DFT results

| Formula | Symmetry | Case | Method | Cl–Al nearest-neighbour bond length for charge +2 [angstrom] | Cl displacement from the ideal lattice site, charge state +2 [angstrom] | Cl–Al nearest-neighbour bond length for charge 0 [angstrom] | Cl displacement from the ideal lattice site, charge state 0 [angstrom] | Cl–Al nearest-neighbour bond length for charge -1 [angstrom] | Cl displacement from the ideal lattice site, charge state -1 [angstrom] |
|---|---|---|---|---|---|---|---|---|---|
| ordered Sc₀.₁₂₅Al₀.₈₇₅N | Cm | Cl replacing N (Cl_N), an ordered alloy, on the 2a site with 4 Al neighbours at a mean 1.94 Å | HSE06 | 2.34 | 0.08 | 2.21 | 0.71 | 2.16 | 0.81 |